Simulation summary

[r2SCAN] indium gallium zinc oxide InGaZnO₄ (P2/m, No. 10), O–Sn complex (Oᵢ–Sn_Ga), host with row-type Ga–Zn order, defect in charge state q = -1: QTAIM charge of a single O atom 1.0 Å away from the defect centre = -1.25 e, ⟨q_Bader⟩ over 2 O atoms at 2.1 Å from the defect centre = -1.31 e, QTAIM charge of a single O atom 2.2 Å away from the defect centre = -1.30 e, ⟨q_Bader⟩ over 2 Zn atoms at 2.4 Å from the defect centre = 1.35 e, QTAIM charge of a single O atom 2.6 Å away from the defect centre = -1.31 e, QTAIM charge of a single O atom 3.0 Å away from the defect centre = -1.30 e
[r2SCAN on r2SCAN+rVV10 geometries] amorphous SiO2 with 4.1 OH per nm², surface O atom (bonded to H and Si, and to Ta of the adsorbate; donating an H bond to O; 0.1 Å below the adsorbate-free surface's top heavy atom) beside intact adsorbed TaCl5, coverage 0.69 per nm² (remark: one small patch, and a learned potential made the glass; the surface is metastable, as it has a lower form): Bader atomic charge q(O) in the electronic ground state = -1.51 e, final-state Bader charge of O, including the core-hole charge = -0.90 e
[r2SCAN on r2SCAN+rVV10 geometries] β-Si3N4(0001) with 6.0 F and 6.0 NH per nm², O atom (in C4H12HfO4; bonded to C and Hf; one of 2 alike) of reacted Hf(OMe)4 (turned into C4H12FHfO4 (with F from the slab, on Si)), surface coverage 0.67 nm⁻² (remark: other products may be lower): Bader atomic charge q(O) in the electronic ground state = -1.23 e, final-state Bader charge of O, including the core-hole charge = -0.70 e, number of electrons gained by the adsorbate on core-hole formation from Bader analysis, which overestimates the charge transfer = 0.11, spread of initial-state O 1s binding-energy shifts over like sites (maximum minus minimum) = 0.08 eV
[r2SCAN on r2SCAN+rVV10 geometries] Al₂O₃ (amorphous, 7.2 surface OH per nm²), surface O atom (bonded to H and Al, and to B of the adsorbate; 0.1 Å below the adsorbate-free surface's top heavy atom) beside intact adsorbed BCl3, surface coverage 0.90 nm⁻² (remark: one small patch, and a learned potential made the glass; the surface is metastable, as it has a lower form; a bond of the surface opens): Bader atomic charge q(O) in the electronic ground state = -1.59 e, final-state Bader charge of O, including the core-hole charge = -0.98 e
[r2SCAN on r2SCAN+rVV10 geometries] clean cubic TaN(100) in a distorted geometry, O atom (bonded to C; one of 2 alike) of intact adsorbed Mo(CO)6, surface coverage 0.65 nm⁻² (remark: the thin slab distorts; the surface is metastable, as it has a lower form): Bader atomic charge q(O) in the electronic ground state = -1.14 e
[r2SCAN] β-Ga2O3 (C2/m), P on O's site, charge +1, on the O site with 3 Ga at 1.84 to 1.94 Å, atom: O with 1 P at 1.74 Å and 2 Ga at 2.00 Å, 1.7 Å from the defect: ground-state q_Bader(O) = -1.39 e, defect-induced change in the Bader charge on oxygen = -0.09 e
[r2SCAN on r2SCAN+rVV10 geometries] fluorinated monoclinic HfO2(-111), with 18.3 F per nm², surface O atom (bonded to 3 Hf; 3.2 Å below the adsorbate-free surface's top heavy atom) beside reacted InMe3 (split into C2H6In (on F) and CH3 (on Hf)), coverage 0.76 per nm² (remark: the surface is metastable, as it has a lower form; other products may be lower): Bader atomic charge q(O) in the electronic ground state = -1.26 e, final-state Bader charge of O, including the core-hole charge = -0.77 e
[r2SCAN on r2SCAN+rVV10 geometries] Mo(110) surface with a 1/2 ML (2×1) oxygen overlayer in threefold sites, O atom (in CH3O; bonded to C, and to 3 Mo of the surface) of the adsorbed product of the step MeOH → OMe* + H* (MeOH dissociates at a bond to H), surface coverage 0.89 nm⁻² (remark: the product may have lower forms): Bader atomic charge q(O) in the electronic ground state = -1.16 e, final-state Bader charge of O, including the core-hole charge = -0.75 e, number of electrons gained by the adsorbate on core-hole formation from Bader analysis, which overestimates the charge transfer = 0.48